{"formula": "MgSnF6 (magnesium hexafluorostannate)", "sg": "R-3", "xc": "GGA-PBEsol", "shear modulus (Hill average) [GPa]": 27.20, "Young's modulus (Hill average) [GPa]": 54.34, "elastic constant C11 [GPa]": 47.14, "elastic constant C12 [GPa]": -19.31, "elastic constant C13 [GPa]": 17.45}